Calculated properties

compound  symmetry  case  theory  result
GaAlAs2  P3m1  +1.5% biaxial strain in the (0001) plane  PET-MAD-S 1.6 (machine-learned potential)  volume 23.4 A^3/atom
B1 cadmium sulfide  -  biaxial ε_∥ = +3%, (111) plane  MACE-MPA-0 (machine-learned potential)  elastic strain energy 12.72 meV per atom; avg. in-plane stress (+ = tension) 3.155 GPa
La3FeBi  R3m  +1% biaxial strain in the (0001) plane  HSE06  theoretical E_gap 0.00 eV
strontium carbonate  No. 160  -  HSE06  theoretical minimum direct band gap 6.473 eV
Sc2HfInC  P4/mmm  +1.5% uniaxial strain along [110]  r2SCAN  lowest q = 0 optical phonon frequency ν_opt (minus sign if imaginary) 116.0 cm⁻¹
Ti3NbZn2  No. 123  -  HSEsol  density of states within about 0.2 eV of the Fermi energy 0.834 states/eV per atom
YNiGe  No. 129  -  r2SCAN  ab-plane electron-phonon resistivity at 300 K 87.09 micro-ohm cm; c-axis ρ_e-ph at 300 K 136.8 micro-ohm cm; λ 0.863; 300 K electron mean free path 2.446 nm
Rb3TeF  No. 221  -  DD-r2SCANH+SOC  theoretical minimum direct band gap 3.941 eV
Zn4Pd2GaAl  P-6m2  -  PBEsol  elastic stiffness constant C33 182.1 GPa; elastic stiffness constant C44 35.06 GPa; polycrystalline Poisson's ratio ν (Hill average) 0.339; isotropic aggregate V_P 4.781 km s⁻¹; transverse sound velocity v_t of the polycrystalline aggregate 2.361 km s⁻¹; θ_D^el 318.9 K
Mg6ZrO8  No. 225  -  r2SCAN+D3(BJ)  theoretical E_gap 5.43 eV
LiMgSeI  No. 160  -  evGW0@r2SCAN  theoretical E_gap 5.23 eV
potassium fluoroselenite  No. 11  -0.8% [100] uniaxial strain  evGW0@r2SCAN  theoretical E_gap 7.52 eV